[optB88-vdW//r2SCAN+rVV10] bare ruthenium(0001), reaction [C2F3O2]* + Ru(tmm)(CO)3 → [C2F3O2]Ru(tmm)(CO)2* + CO (Ru(tmm)(CO)3 = tricarbonyl(trimethylenemethane)ruthenium) at a full inhibitor layer of CF3COOH (bound by CF3COOH → C2O2F3* + ½ H2; 6.3 per nm²), 1.57 nm² cell (remark: not checked against measurements; a higher saddle may lie on the way; a spectator ligand has slipped on or left its metal): transition-state energy (relative to the separated reactants) = 2.57 eV, activation barrier (from the adsorbed state) = 3.02 eV
[HSE06-D3(BJ)//r2SCAN+rVV10] hydroxylated wurtzite ZnO(0001), with 5.6 bridging OH per nm², reaction SiMe3(NMe2) → SiMe3* + NMe2* (SiMe3(NMe2) = (dimethylamino)trimethylsilane), 1.08 nm² cell (remark: r2SCAN+rVV10 missed its lab check on barriers; the polar slab has an unscreened field; the saddle may be that of another motion): transition-state energy (relative to the separated reactants) = -0.38 eV
[rev-vdW-DF2//r2SCAN+rVV10] bare molybdenum(110), reaction [C5H7O2]* + Hf(NMe2)4 → NMe2* + [C5H7O2]Hf(NMe2)3* (Hf(NMe2)4 = tetrakis(dimethylamido)hafnium) at a full inhibitor layer of acetylacetone (enol) (bound by Hacac → C5H7O2* + ½ H2; 3.3 per nm²), less one molecule per cell,, 1.54 nm² cell (remark: not checked against measurements; the reference layer relaxed to a lower form): transition-state energy (relative to the separated reactants) = 0.56 eV, activation barrier (from the adsorbed state) = 1.22 eV, reaction energy (from the separated reactants to the adsorbed products) = 0.16 eV
[r2SCAN+rVV10] amorphous SiO2 surface bearing 4.1 OH groups per nm², reaction O-H* + Hf(MeCp)2Me2 → O-Hf(MeCp)2Me* + CH4 (Hf(MeCp)2Me2 = dimethylbis(methylcyclopentadienyl)hafnium) at a full inhibitor layer of acetic acid (bound by AcOH + OH* → C2H3O2* + H2O; 3.4 per nm²), 1.45 nm² cell (remark: not checked against measurements; one patch of a glass that a learned potential made; the slab has a lower form): transition-state energy (relative to the separated reactants) = 0.74 eV, activation barrier (from the adsorbed state) = 1.61 eV, shift of the transition-state energy by the inhibitor (inhibited less uninhibited surface, each at its best site) = 1.26 eV, reaction energy (from the separated reactants to the separated products) = -1.07 eV